Relaxed structures from a DFT study of these cases:
- W on Ga's site with added H near the interface of amorphous SiO2 on β-Ga2O3(-201)
- W on Ga's site near the interface of amorphous SiO2 on β-Ga2O3(-201)

They can include metastable forms and reference structures, such as a clean host or a free molecule. Learned potentials proposed many of the starting structures, and made any amorphous part.

A periodic cell (Ga59O156Si33W, net moment 1 μB), relaxed in r2SCAN:
249
Lattice="10.5862 0 0 0.3246 10.5813 0 0 0 27.0751" pbc="T T T"
Ga 4.106 6.839 0.304
Ga 8.002 0.596 0.377
Ga 10.272 2.888 0.639
Ga 1.771 4.762 0.684
O 9.793 1.103 0.832
O 3.526 5.163 0.833
O 5.834 7.174 0.891
O 8.059 9.394 0.886
O 8.98 6.537 1.049
O 1.436 3.027 1.115
O 2.079 0.329 1.22
Ga 6.385 8.84 1.316
O 10.771 8.883 1.258
O 6.95 1.645 1.412
O 3.042 8 1.379
O 4.125 2.381 1.474
O 6.307 4.476 1.456
O 5.144 10.113 1.516
O 9.083 3.86 1.576
O 0.844 5.975 1.684
Ga 4.569 4.09 2.213
Ga 0.161 0.077 2.28
Ga 5.325 1.213 2.339
Ga 7.453 3.239 2.309
Ga 6.596 6.106 2.323
Ga 9.045 8.454 2.265
Ga 2.484 2.097 2.406
Ga 1.488 7.543 2.428
Ga 3.536 9.607 2.414
Ga 9.705 5.458 2.537
O 7.213 7.992 2.967
O 0.8 1.523 3.313
O 1.717 9.311 3.324
O 9.533 10.049 3.259
O 2.991 3.68 3.4
O 5.089 5.679 3.382
O 10.055 7.281 3.415
O 3.499 0.743 3.455
O 5.793 2.874 3.456
O 7.966 5.307 3.451
O 6.371 0.099 3.637
O 8.539 2.278 3.661
O 0.138 4.383 3.745
O 4.546 8.54 3.677
O 2.325 6.536 3.794
Ga 8.043 0.6 4.168
Ga 10.239 2.68 4.203
Ga 1.855 4.815 4.24
Ga 4.055 6.871 4.26
Ga 6.211 9.037 4.255
Ga 1.548 9.416 5.217
Ga 3.415 0.938 5.297
Ga 5.601 3.076 5.262
Ga 7.787 5.213 5.293
Ga 9.949 7.312 5.282
O 5.094 1.408 5.884
O 7.284 3.549 5.888
O 9.464 5.653 5.923
O 1.036 7.77 5.873
O 3.219 9.842 5.853
O 0.061 0.03 6.01
O 6.597 6.404 6.035
O 8.739 8.497 6.011
O 7.892 0.709 6.051
O 2.259 2.143 6.074
O 10.097 2.812 6.078
O 4.441 4.249 6.078
O 1.685 4.917 6.107
O 3.861 7.027 6.105
O 6.025 9.161 6.083
Ga 9.404 10.035 7.033
Ga 6.103 0.352 7.105
Ga 0.708 1.552 7.077
Ga 8.312 2.446 7.073
Ga 2.901 3.66 7.114
Ga 10.52 4.535 7.109
Ga 5.062 5.776 7.09
Ga 2.095 6.663 7.083
Ga 7.213 7.915 7.099
Ga 4.243 8.801 7.097
O 9.517 1.208 8.078
O 3.289 5.411 8.117
O 5.459 7.543 8.081
O 2.71 8.189 8.131
O 7.625 9.675 8.082
O 4.874 10.339 8.139
O 6.793 1.85 8.201
O 1.114 3.311 8.159
O 8.966 3.928 8.2
O 0.554 6.068 8.161
O 1.707 0.49 8.337
O 6.086 4.711 8.346
O 10.415 8.95 8.277
O 3.915 2.608 8.388
O 8.229 6.82 8.362
Ga 9.947 7.27 8.82
Ga 7.772 5.118 8.91
Ga 1.529 9.387 8.854
Ga 3.387 0.936 8.983
Ga 5.597 3.039 8.973
Ga 9.352 1.386 9.915
Ga 5.215 7.715 9.9
Ga 7.41 9.952 9.914
Ga 0.948 3.45 10.026
Ga 3.128 5.539 9.958
O 6.939 8.208 10.411
O 9.15 10.291 10.412
O 4.814 6.013 10.482
O 0.407 1.807 10.617
O 2.618 3.913 10.64
O 9.812 7.353 10.721
O 4.189 8.953 10.704
O 1.336 9.445 10.702
O 3.149 1.164 10.807
O 5.553 3.221 10.845
O 7.6 5.12 10.824
O 2.041 6.801 10.763
O 5.961 0.417 10.865
O 10.347 4.616 10.949
O 8.305 2.287 11.306
W 7.955 7.061 11.616
Ga 10.255 9.246 11.603
Ga 0.557 6.179 11.701
Ga 5.694 4.896 11.778
Ga 2.703 8.395 11.75
Ga 1.503 0.731 11.918
Ga 6.407 1.874 12.041
Ga 3.546 2.814 12.014
Ga 8.786 4.082 11.994
Ga 4.661 10.485 11.978
O 8.655 8.758 12.466
O 6.337 6.499 12.599
O 10.403 0.185 12.678
O 2.941 10.016 12.715
O 4.744 1.603 12.841
O 0.677 7.853 12.845
O 4.2 4.436 12.866
Ga 9.126 1.407 12.952
O 1.942 2.321 12.958
O 1.427 5.164 13.048
O 8.928 5.933 13.008
O 3.651 7.295 13.017
O 6.951 3.694 13.211
O 5.702 9.393 13.21
O 7.475 0.779 13.409
O 9.692 3.102 13.388
Ga 3.1 5.695 13.63
Ga 7.471 9.558 13.601
Ga 5.351 7.679 13.749
Ga 0.852 3.539 13.77
Si 8.406 6.578 14.499
Si 0.559 7.889 14.479
O 7.375 7.851 14.536
Si 6.963 3.863 14.864
O 0.864 9.388 14.952
O 1.664 6.869 15.082
O 9.776 7.235 15.081
O 7.761 5.263 15.211
O 4.819 7.23 15.42
O 5.477 3.964 15.537
O 0.725 4.206 15.478
O 9.231 0.373 15.635
O 7.649 2.56 15.559
O 3.133 5.159 15.682
Si 1.497 5.506 15.98
Si 0.467 10.436 16.11
O 1.112 1.149 16.311
Si 8.085 1.26 16.407
O 3.201 2.784 16.437
Si 4.153 4.081 16.434
Si 4.832 8.031 16.782
O 3.886 9.374 16.85
O 6.826 0.352 16.891
O 6.36 8.48 17.161
Si 2.082 2.008 17.314
O 0.944 5.96 17.401
O 0.502 9.536 17.441
O 8.886 1.7 17.731
O 4.449 4.556 17.96
O 4.218 7.132 18
Si 6.73 9.799 18.012
O 2.982 1.054 18.233
O 8.086 4.139 18.176
O 1.261 2.962 18.341
Si 3.787 10.114 18.305
O 9.113 6.434 18.691
Si 4.844 5.899 18.82
O 6.446 6.116 18.791
Si 10.733 6.282 18.776
O 5.342 10.139 18.836
Si 8.422 2.724 18.873
Si 0.98 9.208 18.954
O 7.982 9.539 19.016
Si 7.876 5.463 19.092
O 2.571 9.428 19.155
O 0.717 7.667 19.331
O 7.042 2.205 19.558
Si 0.586 3.452 19.744
O 0.495 5.064 19.759
O 10.542 10.119 19.835
O 9.681 2.83 19.875
O 4.285 5.898 20.335
Si 8.994 9.81 20.266
O 7.871 4.98 20.634
O 8.098 0.469 21.104
Si 6.926 1.563 21.055
O 1.381 3.064 21.07
O 5.481 0.881 21.281
O 9.091 8.565 21.299
O 3.305 10.296 21.715
Si 4.377 5.597 21.945
Si 7.285 4.36 22.02
O 7.314 2.741 22.083
Si 4.124 0.829 22.162
O 3.538 2.315 22.158
O 5.719 4.725 22.168
Si 2.326 3.346 22.347
O 3.013 4.809 22.347
O 0.877 8.802 22.525
Si 9.816 8.669 22.757
Si 2.156 9.789 22.813
O 4.509 6.89 22.911
O 8.263 4.93 23.159
O 1.183 0.599 23.287
O 9.271 10.022 23.482
O 9.314 7.357 23.564
O 4.534 0.532 23.695
O 1.469 3.102 23.725
O 3.059 9.197 24.011
Si 8.266 6.23 24.126
O 6.728 6.647 24.241
Si 0.922 1.724 24.396
Si 5.218 7.192 24.375
O 5.53 8.775 24.627
Si 4.398 9.899 24.64
O 9.93 1.605 24.743
Si 8.998 0.246 24.887
O 8.718 5.802 25.598
O 4.278 6.688 25.571
O 7.679 0.723 25.655
O 1.681 1.421 25.808
O 9.932 9.688 25.887
O 4.085 10.462 26.124
O 0.239 7.222 26.294
O 1.806 9.37 26.321
Si 2.262 0.162 26.668
O 10.717 4.628 26.698
Si 0.374 8.773 26.684
Si 9.794 6.034 26.759

A periodic cell (Ga59O156Si33W, charge +2, net moment 1 μB), relaxed in r2SCAN:
249
Lattice="10.5862 0 0 0.3246 10.5813 0 0 0 27.0751" pbc="T T T"
Ga 4.101 6.819 0.298
Ga 8.001 0.587 0.368
Ga 10.27 2.884 0.632
Ga 1.765 4.755 0.688
O 9.785 1.103 0.851
O 3.515 5.158 0.873
O 5.823 7.16 0.906
O 8.059 9.388 0.898
O 8.982 6.535 1.064
O 2.072 0.33 1.23
O 1.422 3.03 1.152
Ga 6.383 8.828 1.284
O 10.772 8.88 1.271
O 6.958 1.627 1.429
O 3.041 7.986 1.391
O 4.122 2.376 1.488
O 6.304 4.472 1.474
O 5.146 10.1 1.526
O 9.087 3.844 1.598
O 0.848 5.953 1.722
Ga 4.564 4.083 2.221
Ga 0.154 0.073 2.277
Ga 5.325 1.205 2.331
Ga 7.451 3.228 2.306
Ga 6.59 6.103 2.337
Ga 9.042 8.442 2.263
Ga 2.479 2.086 2.411
Ga 1.483 7.538 2.425
Ga 3.525 9.601 2.399
Ga 9.704 5.445 2.538
O 7.203 7.989 2.976
O 0.796 1.504 3.342
O 1.709 9.302 3.337
O 9.53 10.038 3.276
O 2.993 3.66 3.434
O 5.092 5.669 3.413
O 10.047 7.275 3.428
O 3.49 0.732 3.461
O 5.794 2.868 3.465
O 7.966 5.309 3.466
O 6.355 0.11 3.664
O 8.525 2.282 3.694
O 4.518 8.545 3.695
O 10.704 4.383 3.788
O 2.305 6.541 3.824
Ga 8.037 0.594 4.159
Ga 10.234 2.668 4.204
Ga 1.847 4.809 4.229
Ga 6.19 9.038 4.227
Ga 4.041 6.868 4.25
Ga 1.544 9.406 5.213
Ga 3.402 0.934 5.289
Ga 5.602 3.066 5.259
Ga 7.793 5.188 5.292
Ga 9.954 7.294 5.279
O 5.076 1.407 5.896
O 7.277 3.539 5.921
O 1.027 7.77 5.905
O 3.203 9.844 5.873
O 0.065 0.015 6.041
O 9.454 5.652 5.96
O 8.754 8.479 6.03
O 7.891 0.691 6.062
O 2.254 2.126 6.102
O 10.093 2.789 6.097
O 4.449 4.232 6.1
O 1.685 4.904 6.115
O 6.608 6.376 6.059
O 3.864 7.021 6.113
O 6.025 9.144 6.071
Ga 9.412 10.025 7.032
Ga 6.098 0.341 7.075
Ga 0.701 1.538 7.098
Ga 8.315 2.421 7.083
Ga 2.901 3.648 7.11
Ga 10.528 4.515 7.098
Ga 5.061 5.764 7.083
Ga 2.1 6.65 7.077
Ga 7.215 7.901 7.069
Ga 4.241 8.793 7.077
O 9.499 1.192 8.123
O 3.286 5.403 8.123
O 5.466 7.543 8.087
O 7.615 9.647 8.068
O 4.882 10.323 8.143
O 6.778 1.827 8.204
O 1.105 3.3 8.177
O 8.975 3.917 8.207
O 0.561 6.045 8.176
O 2.722 8.173 8.151
O 10.407 8.946 8.301
O 1.704 0.481 8.358
O 3.907 2.606 8.402
O 6.084 4.718 8.368
O 8.217 6.836 8.387
Ga 9.953 7.255 8.789
Ga 7.784 5.115 8.86
Ga 1.53 9.375 8.851
Ga 3.39 0.926 8.969
Ga 5.596 3.037 8.954
Ga 5.123 7.703 9.87
Ga 7.395 9.949 9.855
Ga 9.317 1.36 9.974
Ga 0.933 3.421 10.034
Ga 3.093 5.524 9.955
O 6.917 8.153 10.447
O 9.108 10.25 10.434
O 4.779 6.01 10.488
O 0.387 1.785 10.626
O 2.591 3.907 10.652
O 9.771 7.298 10.707
O 4.157 8.951 10.703
O 1.307 9.436 10.704
O 5.951 0.362 10.836
O 3.151 1.161 10.802
O 5.538 3.244 10.829
O 7.654 5.216 10.806
O 2.004 6.792 10.76
O 10.322 4.565 11.001
O 8.176 2.36 11.11
W 7.926 7.069 11.566
Ga 10.241 9.253 11.612
Ga 0.53 6.162 11.706
Ga 5.66 4.895 11.786
Ga 2.667 8.394 11.754
Ga 1.48 0.74 11.911
Ga 6.464 1.84 11.941
Ga 3.564 2.803 12
Ga 8.755 3.942 11.957
Ga 4.634 10.496 11.966
O 8.615 8.676 12.448
O 6.319 6.522 12.563
O 10.385 0.171 12.691
O 2.92 10.024 12.706
O 4.807 1.606 12.795
O 0.644 7.872 12.841
O 4.188 4.431 12.87
O 1.952 2.314 12.951
O 1.414 5.168 13.037
O 8.896 6.06 12.996
O 3.622 7.285 13.005
O 7.012 3.766 13.163
O 5.67 9.38 13.166
O 7.503 0.731 13.368
O 9.694 3.023 13.381
Ga 9.235 1.254 13.536
Ga 3.084 5.689 13.646
Ga 7.417 9.543 13.591
Ga 0.857 3.539 13.747
Ga 5.302 7.684 13.747
Si 8.402 6.639 14.517
Si 0.557 7.918 14.482
O 7.341 7.882 14.532
Si 6.982 3.92 14.829
O 0.879 9.422 14.949
O 1.639 6.873 15.063
O 9.755 7.321 15.093
O 7.795 5.299 15.203
O 0.72 4.206 15.448
O 4.81 7.234 15.418
O 9.337 0.577 15.489
O 7.653 2.582 15.488
O 5.497 4.026 15.48
O 3.127 5.179 15.641
Si 1.485 5.506 15.969
Si 0.551 10.499 16.099
O 1.201 1.189 16.284
Si 8.104 1.327 16.395
O 3.252 2.824 16.403
Si 4.184 4.133 16.409
O 6.926 0.316 16.828
Si 4.848 8.05 16.78
O 3.912 9.4 16.821
O 6.389 8.487 17.119
Si 2.157 2.056 17.314
O 0.931 5.954 17.381
O 0.441 9.641 17.435
O 8.939 1.748 17.685
O 4.476 4.611 17.924
O 4.241 7.173 18.011
Si 6.779 9.79 17.988
O 3.071 1.103 18.21
O 8.091 4.148 18.17
O 1.315 2.997 18.325
Si 3.825 10.148 18.278
O 9.129 6.437 18.698
Si 4.862 5.933 18.832
O 6.465 6.14 18.798
Si 10.748 6.299 18.774
O 5.389 10.153 18.79
Si 8.461 2.741 18.871
Si 0.975 9.262 18.94
O 8.021 9.535 18.992
Si 7.888 5.469 19.101
O 2.567 9.497 19.094
O 0.734 7.708 19.26
O 7.093 2.17 19.524
Si 0.638 3.478 19.742
O 9.734 2.846 19.847
O 0.544 5.092 19.757
O 10.544 10.142 19.848
O 4.288 5.911 20.337
Si 8.999 9.801 20.279
O 7.887 4.966 20.631
Si 6.918 1.556 21.035
O 8.063 0.436 21.118
O 1.431 3.067 21.057
O 5.449 0.916 21.228
O 9.114 8.547 21.293
O 3.295 10.305 21.718
Si 7.286 4.355 22.02
Si 4.38 5.604 21.953
O 7.311 2.737 22.055
Si 4.131 0.822 22.167
O 3.537 2.303 22.246
O 5.725 4.733 22.157
Si 2.333 3.349 22.37
O 3.02 4.811 22.355
O 0.885 8.797 22.534
Si 9.826 8.652 22.762
Si 2.16 9.79 22.826
O 4.512 6.894 22.926
O 8.261 4.918 23.165
O 1.184 0.592 23.32
O 9.271 10.001 23.487
O 9.32 7.341 23.567
O 4.611 0.463 23.665
O 1.434 3.113 23.723
O 3.071 9.198 24.019
Si 8.264 6.221 24.126
O 6.728 6.643 24.249
Si 0.896 1.735 24.4
Si 5.213 7.169 24.4
O 9.902 1.605 24.741
O 5.508 8.74 24.737
Si 4.41 9.893 24.653
Si 8.986 0.236 24.882
O 8.714 5.8 25.605
O 4.27 6.619 25.579
O 7.664 0.703 25.657
O 1.629 1.448 25.837
O 9.93 9.694 25.903
O 4.07 10.521 26.111
O 0.245 7.219 26.319
O 1.811 9.377 26.337
Si 2.248 0.185 26.663
O 10.71 4.625 26.718
Si 0.378 8.776 26.687
Si 9.787 6.036 26.761

A periodic cell (Ga59O156Si33W, charge +1), relaxed in r2SCAN:
249
Lattice="10.5862 0 0 0.3246 10.5813 0 0 0 27.0751" pbc="T T T"
Ga 4.103 6.839 0.301
Ga 8.003 0.6 0.375
Ga 10.271 2.895 0.639
Ga 1.765 4.769 0.69
O 9.789 1.113 0.85
O 3.518 5.172 0.861
O 5.827 7.176 0.906
O 8.059 9.401 0.903
O 1.429 3.038 1.138
O 8.975 6.541 1.063
O 2.074 0.336 1.231
Ga 6.384 8.843 1.305
O 10.769 8.888 1.274
O 6.956 1.642 1.427
O 3.043 8.003 1.391
O 4.125 2.387 1.486
O 6.305 4.482 1.469
O 5.146 10.116 1.53
O 9.085 3.859 1.593
O 0.846 5.974 1.71
Ga 4.565 4.097 2.219
Ga 0.159 0.085 2.282
Ga 5.326 1.218 2.34
Ga 7.452 3.242 2.311
Ga 6.594 6.112 2.333
Ga 9.043 8.459 2.274
Ga 2.482 2.1 2.412
Ga 1.487 7.551 2.43
Ga 3.53 9.614 2.411
Ga 9.704 5.461 2.542
O 7.207 8.001 2.98
O 0.798 1.523 3.333
O 1.714 9.317 3.336
O 9.534 10.053 3.276
O 2.992 3.679 3.42
O 5.093 5.682 3.402
O 10.048 7.287 3.429
O 3.495 0.748 3.464
O 5.794 2.879 3.465
O 7.965 5.317 3.463
O 6.365 0.113 3.657
O 8.533 2.288 3.682
O 4.532 8.551 3.691
O 10.716 4.391 3.767
O 2.318 6.548 3.812
Ga 8.041 0.607 4.169
Ga 10.237 2.684 4.207
Ga 1.851 4.823 4.237
Ga 6.199 9.047 4.245
Ga 4.05 6.877 4.261
Ga 1.55 9.423 5.22
Ga 3.413 0.947 5.299
Ga 5.602 3.083 5.264
Ga 7.789 5.212 5.297
Ga 9.954 7.313 5.288
O 5.091 1.417 5.892
O 7.283 3.552 5.902
O 9.462 5.659 5.935
O 1.035 7.782 5.887
O 3.217 9.853 5.864
O 0.066 0.039 6.021
O 6.601 6.403 6.045
O 8.748 8.502 6.018
O 7.894 0.709 6.061
O 2.259 2.15 6.083
O 10.094 2.813 6.09
O 4.448 4.253 6.088
O 1.686 4.922 6.11
O 3.868 7.034 6.113
O 6.03 9.161 6.08
Ga 9.414 10.039 7.032
Ga 6.105 0.357 7.094
Ga 0.71 1.562 7.086
Ga 8.312 2.452 7.082
Ga 2.902 3.668 7.115
Ga 10.521 4.542 7.111
Ga 5.066 5.778 7.096
Ga 2.1 6.667 7.082
Ga 7.22 7.914 7.089
Ga 4.248 8.806 7.091
O 9.509 1.213 8.094
O 3.288 5.414 8.116
O 5.47 7.554 8.092
O 2.721 8.193 8.135
O 7.621 9.669 8.078
O 4.881 10.344 8.14
O 6.792 1.849 8.209
O 1.107 3.319 8.164
O 8.965 3.937 8.211
O 0.555 6.075 8.159
O 1.714 0.498 8.334
O 6.101 4.717 8.348
O 10.423 8.964 8.279
O 3.918 2.613 8.386
O 8.241 6.833 8.355
Ga 9.959 7.282 8.827
Ga 7.784 5.138 8.922
Ga 1.541 9.395 8.853
Ga 3.392 0.943 8.984
Ga 5.598 3.049 8.97
Ga 9.349 1.363 9.93
Ga 5.151 7.708 9.896
Ga 7.393 9.967 9.884
Ga 0.932 3.454 10.029
Ga 3.11 5.533 9.959
O 6.925 8.179 10.433
O 9.118 10.279 10.422
O 4.801 6.003 10.461
O 0.398 1.809 10.603
O 2.603 3.908 10.628
O 2.031 6.806 10.743
O 9.862 7.405 10.712
O 4.17 8.957 10.708
O 1.354 9.476 10.696
O 3.148 1.163 10.804
O 5.544 3.211 10.837
O 7.563 5.127 10.83
O 5.949 0.399 10.85
O 10.322 4.626 10.93
O 8.301 2.288 11.278
W 7.942 7.09 11.551
Ga 10.274 9.234 11.589
Ga 0.55 6.189 11.695
Ga 5.679 4.894 11.783
Ga 2.687 8.388 11.779
Ga 1.503 0.724 11.907
Ga 6.409 1.864 12.03
Ga 3.541 2.808 12.011
Ga 8.761 4.08 11.979
Ga 4.656 10.475 11.999
O 8.702 8.684 12.479
O 6.327 6.476 12.59
O 10.398 0.19 12.656
O 2.939 10.019 12.723
O 4.748 1.596 12.832
O 0.731 7.859 12.837
O 1.932 2.318 12.938
O 4.179 4.426 12.856
O 8.92 5.992 12.942
Ga 9.127 1.406 12.971
O 1.423 5.162 13.024
O 3.655 7.279 13.003
O 6.974 3.664 13.186
O 5.716 9.37 13.183
O 7.48 0.739 13.357
O 9.69 3.112 13.357
Ga 3.093 5.694 13.647
Ga 7.485 9.512 13.588
Ga 5.366 7.652 13.742
Ga 0.853 3.541 13.758
Si 8.399 6.591 14.463
Si 0.578 7.889 14.472
O 7.364 7.854 14.558
Si 6.976 3.85 14.845
O 0.872 9.388 14.944
O 9.781 7.231 15.031
O 1.671 6.856 15.075
O 7.784 5.252 15.152
O 4.808 7.228 15.409
O 7.658 2.542 15.528
O 5.489 3.966 15.508
O 0.725 4.2 15.459
O 9.245 0.383 15.608
O 3.136 5.145 15.66
Si 1.499 5.495 15.979
Si 0.478 10.44 16.105
O 1.124 1.151 16.297
Si 8.094 1.254 16.402
O 3.214 2.779 16.421
Si 4.168 4.075 16.421
Si 4.831 8.026 16.776
O 3.886 9.369 16.843
O 6.841 0.338 16.878
O 6.361 8.473 17.148
Si 2.096 2.006 17.307
O 0.939 5.947 17.392
O 0.503 9.541 17.435
O 8.897 1.704 17.716
O 4.464 4.556 17.941
O 4.22 7.125 17.993
Si 6.736 9.788 18.005
O 2.997 1.054 18.223
O 8.088 4.135 18.171
O 1.275 2.963 18.328
Si 3.793 10.111 18.299
O 9.12 6.426 18.695
Si 4.851 5.896 18.817
O 6.453 6.115 18.79
Si 10.739 6.276 18.778
O 5.349 10.133 18.826
Si 8.431 2.72 18.868
Si 0.983 9.208 18.95
O 7.987 9.529 19.009
Si 7.88 5.457 19.093
O 2.573 9.434 19.15
O 0.727 7.664 19.316
O 7.054 2.194 19.55
Si 0.601 3.446 19.738
O 0.514 5.059 19.758
O 10.54 10.111 19.832
O 9.696 2.826 19.864
O 4.288 5.891 20.33
Si 8.993 9.801 20.265
O 7.876 4.969 20.633
Si 6.925 1.556 21.049
O 8.09 0.455 21.105
O 1.398 3.049 21.061
O 5.473 0.886 21.271
O 9.093 8.558 21.302
O 3.3 10.295 21.726
Si 4.376 5.592 21.942
Si 7.284 4.353 22.019
O 7.313 2.735 22.079
Si 4.128 0.822 22.169
O 3.537 2.306 22.196
O 5.721 4.725 22.167
Si 2.326 3.341 22.349
O 3.012 4.804 22.344
O 0.875 8.799 22.536
Si 9.813 8.664 22.761
Si 2.154 9.786 22.823
O 4.503 6.883 22.918
O 8.259 4.926 23.163
O 1.179 0.592 23.309
O 9.269 10.016 23.493
O 9.308 7.355 23.574
O 4.56 0.504 23.694
O 1.453 3.106 23.723
O 3.055 9.195 24.025
Si 8.259 6.226 24.125
O 6.721 6.64 24.252
Si 0.911 1.731 24.399
Si 5.209 7.178 24.383
O 5.514 8.756 24.676
Si 4.397 9.893 24.65
O 9.919 1.609 24.754
Si 8.99 0.248 24.888
O 8.71 5.802 25.604
O 4.268 6.658 25.579
O 7.671 0.724 25.662
O 1.659 1.437 25.826
O 9.921 9.699 25.909
O 4.076 10.48 26.129
O 0.234 7.227 26.315
O 1.801 9.378 26.339
Si 2.254 0.175 26.669
O 10.71 4.634 26.716
Si 0.368 8.781 26.692
Si 9.782 6.041 26.762
